DFT results

zinc-blende SiGe, substitutional cobalt impurity at the silicon site, an ordered alloy, charge -2, spin 3/2, about Td symmetry, nucleus: Ge with 4 Si at 2.39 to 2.41 Å, 6.05 Å from the atom with the most spin, mean of 12 alike / PBEsol on HSE06 geometries (remark: the isotropic part lacks core polarization) / isotropic ⁷³Ge hyperfine constant -4.26 MHz / anisotropic ⁷³Ge hyperfine coupling constant b (A∥ = a + 2b) -0.31 MHz
Ge, germanium vacancy complexed with interstitial fluorine, at the measured lattice, charge 0, spin 1/2, about Cs symmetry, nucleus: Ge with 3 Ge at 2.46 to 2.57 Å and 1 F at 2.82 Å, 3.75 Å from the atom with the most spin, mean of 2 alike / HSE (remark: sensitive to the k-mesh; rough, as it's sensitive to the k-mesh; the isotropic part lacks core polarization) / isotropic ⁷³Ge hyperfine constant -20.5 MHz / anisotropic ⁷³Ge hyperfine coupling constant b (A∥ = a + 2b) 0.47 MHz
alpha-quartz GeO2 in P3121, F on O's site next to Y on Ge's site, charge +1, spin 1/2, about C1 symmetry, nucleus: Ge with 4 O at 1.73 to 1.80 Å, 1.8 Å from the atom with the most spin / PBEsol on HSE06 geometries (remark: the isotropic part lacks core polarization) / isotropic ⁷³Ge hyperfine constant 20.7 MHz / anisotropic ⁷³Ge hyperfine coupling constant b (A∥ = a + 2b) 0.32 MHz